Task: estimate the r2SCAN+rVV10 result for an F atom (bonded to C, and to Al of the surface) of intact adsorbed hexafluorobutadiene on clean AlN(10-10) surface (surface coverage 1.08 nm⁻²) (remark: at best metastable, as a reacted form is lower).
Answer: r(F-C) 1.45 angstrom, fluorine–aluminum bond distance to the surface 1.95 angstrom and height above the topmost non-hydrogen atom of the adsorbate-free surface 1.7 angstrom